We ran DFT (LDA) on YRh2AlGa (Fmm2, No. 42) (remark: doubtful: it includes the strain energy of another functional's geometry) and found that its energy of mixing from YRh2Ga2 and YRh2Al2 in the I4/mmm structure is -7.379 meV/atom.